DFT results

* NiSi (space group Pnma), Zn on Si's site: PBEsol on r2SCAN geometries (remark: not checked against measurements) solution energy of Zn relative to bulk Zn and bulk Si 0.72 eV
* surface-fluorinated bixbyite Y2O3(111) (F coverage: 3.1 atoms/nm²), top Y atom (originally bonded to 3 O and 3 F), 1.94 nm² surface cell: r2SCAN+rVV10 net Bader charge on the Y atom 2.26 e, shortest yttrium–surface bond length 2.19 Å
* interstitial H near the Si3N4/Si(001) interface, depth 1.6 Å in Si (interface 2), bonded to 2 Si in charge state +1 and to 1 Si in charge state -1: HISS (remark: one site in one model; a metastable level in HSE06; the same calculation in HSE06 missed its lab check) trap energy ET − EV for the 0/-1 transition, referenced to the Si valence band 1.38 eV
* HfO2 (hafnium oxide) (space group Pca2_1), native oxygen interstitial, charge -1, spin 1/2, about C1 symmetry, nucleus: Hf with 7 O at 2.05 to 2.21 Å, 2.07 Å from the atom with the most spin: HSE06 (remark: this charge is never the stable one; the electron may be partly the host's own; the isotropic part lacks core polarization) isotropic component of the ¹⁷⁷Hf hyperfine tensor -11.8 MHz, axial part (A∥ − A_iso)/2 of the ¹⁷⁷Hf hyperfine tensor -0.46 MHz
* α-cristobalite SiO2(101) with 4.9 single silanols per nm², reaction O-AlEt2* → O-AlHEt* + CH2=CH2 (β-hydride elimination; following O-H* + AlEt3 → O-AlEt2* + C2H6; the grafted Al is bonded to one O and one OH of the surface), 1.63 nm² cell: HSE06-D3(BJ)//r2SCAN+rVV10 (remark: not checked against measurements) reaction energy ΔEr to the isolated products 1.71 eV, reaction energy to the separated products at the best site found 1.46 eV, ΔEr to the adsorbed product state, prior to desorption 1.48 eV, E_des of the gaseous product 0.23 eV
* α-alumina, titanium substituting for aluminum: r2SCAN (remark: this charge state isn't settled) shortest Ti–O separation, defect charge 0 1.92 Å, magnitude of the Ti displacement from its lattice site for defect charge 0 0.06 Å, shortest Ti–O separation, defect charge -1 2.03 Å, magnitude of the Ti displacement from its lattice site for defect charge -1 0.09 Å
* two-atom system of uncharged Kr and Pd in free space, lowest potential curve found, separated-atom asymptote set to zero: scalar-relativistic CCSD(T) (remark: not checked against measurements) E_int at R = 1 Å 188.4 eV, E_int at R = 1.1 Å 117.3 eV, E_int at R = 1.2 Å 74.33 eV, E_int at R = 1.3 Å 47.66 eV, E_int at R = 1.4 Å 30.65 eV, E_int at R = 1.5 Å 19.61 eV
* a-InGaZnO4 cooled at a rate of 270 × 10¹² K/s, O atom (neighbours Ga at 1.85 Å (which has 4 O), In at 2.11 Å (5 O), In at 2.21 Å (6 O); 2.43 Å from the defect) at interstitial H (charge 0; as H on metal; nearest metals Zn at 1.7 Å, In at 2.1 Å, Ga at 2.7 Å, Zn at 2.8 Å and Ga at 3.0 Å): HSE06 on r2SCAN geometries (remark: a learned potential made the glass; the structure isn't a minimum in HSE06; this form is never the stable one in HSE06) ¹⁷O isotropic hyperfine coupling constant -21.5 MHz, smallest-magnitude principal value of the ¹⁷O hyperfine tensor 9.0 MHz, ¹⁷O hyperfine tensor eigenvalue of second-largest magnitude 9.5 MHz, largest-magnitude principal value of the ¹⁷O hyperfine tensor -82.9 MHz
* interstitial H in amorphous In-Ga-Zn oxide (In:Ga:Zn = 10:1:1), 177-atom sample no. 6, Fermi level at the conduction band minimum, against ½H2: DD-PBE0 (remark: a learned potential made the glass; not checked against measurements; includes a lasting rearrangement of the glass) defect formation energy at the lowest-energy site (q = -1, OH beside two trapped electrons) 0.98 eV
* wurtzite AlN (space group P63mc), interstitial C, charge +4, atom: N with 1 C at 1.38 Å and 3 Al at 1.96 to 2.09 Å, 1.4 Å from the defect: r2SCAN ground-state Bader charge of N -1.87 e, shift in the QTAIM atomic charge of N from its value in the defect-free crystal 0.53 e
* pristine TiN(100), reaction MoOCl4 → MoOCl3* + Cl* at a full inhibitor layer of butylphosphonic acid (bound by BuPO3H2 → PC4H10O3* + ½ H2; 5.6 per nm²), less one molecule per cell,, 1.78 nm² supercell: r2SCAN+rVV10 (remark: not checked against measurements; from a constrained structure, not a true saddle; its electronic state is in doubt) ΔE‡ relative to the separated reactants -1.39 eV, change in transition-state energy on inhibition, inhibited minus uninhibited, most favourable site on each surface 4.07 eV
* organosilicate glass (SiCOH) with CH2 as a quarter of its bridges (modelled as Si32C16O48H32), one He atom, at one cell's bottleneck, in a ring of 7 Si and 7 O atoms, centred 2.46 Å from the nearest atom of the undisturbed glass, closest contact He to O 2.52 Å: r2SCAN on r2SCAN+rVV10 geometries (remark: not checked against measurements; the glass is a bond-switching model) permeation barrier (highest point on the lowest-barrier path through the glass, relative to the free gas) 0.12 eV, ETS − E_min for diffusion (TS: highest point of the easiest path through the glass, min: lowest-energy site) 0.12 eV
* crystalline LiF (space group Fm-3m), etch reaction LiF(s) + CO(g) → LiF(CO)(g): rev-vdW-DF2//r2SCAN+rVV10 (remark: only r2SCAN+rVV10 has a lab check's verdict) overall reaction energy per atom removed 2.36 eV
* a regular Al-O bond near the interface of Al2O3 on Ga-terminated GaAs(001), 1.2 Å into the amorphous Al2O3 from interface 1, the upper cation-terminated (001) face of GaAs against Al2O3, total charge 0, reaction: Al-O + H2 → Al-H + H-O: r2SCAN (remark: one path at one site in one model; not checked against measurements) ΔEIS vs. neutral site + H2(g) 0.59 eV, ETS − E(site⁰) − E(H2, gas) 1.36 eV, energy of the reaction-path end point relative to the neutral site and H2 at infinite separation 1.12 eV
* B4 Al0.67Sc0.33N with 2.08% cation deficiency and 2.08% nitrogen deficiency in the form of charge-compensating vacancies, zero stress, single Al31Sc16N47 SQS, homogeneous polarization switching via the nonpolar h-BN-like phase: r2SCAN+rVV10 half the switched polarization along c 97.2 μC/cm2, average displacement of the anions with respect to the cations 0.940 Å, effective charge per anion over the polarisation reversal path -3.04 e
* complex-formation step [Cu(H2O)4]⁺ + NO3⁻ → [Cu(NO3)(H2O)3] + H2O in aqueous medium, ligand, in any protonation state: nitrate: ωB97M-V/C-PCM//B3LYP-D4 with no outer waters (remark: the same calculation in ωB97M-V/SMD missed its lab check) log10 K_assoc at T = 25 °C 1.6
* CaRh2Ge2 (space group I4/mmm): LAK (remark: not checked against measurements) ballistic conductance per unit area across the (001) plane 0.487 ×10¹⁵ S/m², ballistic conductance per unit area across the (100) plane 0.368 ×10¹⁵ S/m², ballistic conductance per unit area across the (110) plane 0.368 ×10¹⁵ S/m², ballistic conductance per unit area across the (101) plane 0.392 ×10¹⁵ S/m², ballistic conductance per unit area across the (111) plane 0.376 ×10¹⁵ S/m², orientation-averaged ballistic conductance per unit area 0.408 ×10¹⁵ S/m²
* the reaction CH3C* → CH2C* + H* on Si-terminated PtSi(011) (axes b < a < c): harmonic transition-state theory on r2SCAN+rVV10//rev-vdW-DF2 (remark: the same calculation in rev-vdW-DF2 missed its lab check on barriers; the surface itself rearranges) log₁₀ of the forward rate constant kf (s⁻¹) at 200 °C 4.0, log₁₀ of the forward rate constant kf (s⁻¹) at 300 °C 5.5, log₁₀ of the forward rate constant kf (s⁻¹) at 400 °C 6.6, log10 of the reverse rate constant in s⁻¹ at 300 °C, per site at unit coverages 3.4
* polar o-HfO2 with 3.12% of the cations replaced by Ce, unstressed, one Hf31CeO64 SQS, uniform polarization inversion, polar → tetragonal → reversed polar: LDA (remark: not checked against measurements) polarization switching barrier 70.2 meV per formula unit, energy difference between the reversed and initial states at fixed dopant positions -0.1 meV per formula unit, half the switched polarization along c 55.5 μC/cm2
* the transition state for diffusion of N into the Ru(0001) surface, the most weakly bound atom of an adsorbed layer of 5.2 N atoms/nm² (3 per cell), with the others left on the surface, between its most stable site up to 2.15 Å deep and that 2.15 to 4.3 Å deep: rev-vdW-DF2 largest shift in a host atom's position caused by all nitrogen atoms in the cell 0.30 Å, substrate deformation energy per supercell caused by all its N atoms 2.72 eV
* two-atom system of uncharged Mo and Xe in free space, lowest state identified, atoms colliding head-on, vs. initial relative kinetic energy: scalar-relativistic LDA (remark: not checked against measurements) closest-approach distance at 1000 eV 0.711 Å, closest-approach distance at 3000 eV 0.510 Å
* an isolated pair of neutral Rh and Re atoms, lowest electronic state found, head-on collision, by centre-of-mass energy: scalar-relativistic r2SCAN (remark: not checked against measurements; lacks spin-orbit coupling, which matters here) closest-approach distance at 1 eV 1.757 Å, closest-approach distance at 3 eV 1.690 Å, closest-approach distance at 10 eV 1.556 Å, closest-approach distance at 30 eV 1.387 Å, closest-approach distance at 100 eV 1.166 Å
* clean 2×1-reconstructed Si(001) surface, band of the Ge-Si stretch of SiH2 bonded to Ge and Si (mixed with the motion of the slab's own bonds; one mode per cell) at the reacting site after the step Si2H6(g) → Si2H5* + H* (at the two atoms of one dimer (bare Si and bare Ge)), cell area 2.4 nm²: rev-vdW-DF2 (remark: the product may have lower forms) wave number (harmonic) 328 cm⁻¹
* a-SiN:H ([H] = 20 at.%, cell composition Si44N62H26), reaction Si-H + HF → Si-F + H2 of one molecule with one Si-H bond, attack at Si with bonds of 1.48 Å to H and 1.69, 1.72 and 1.78 Å to N, leaving H attached to 1 Si, at one 1.48 Å bond selected for a low-energy TS: r2SCAN+rVV10 (remark: barely checked against measurements; the glass is a bond-switching model; other bonds change too; probably about 0.2 eV too low, to judge by coupled cluster on molecules) energy of the transition state with respect to the separated reactants (free molecule and glass) 0.41 eV, barrier height from the molecule's lowest-energy configuration adjacent to the bond 1.27 eV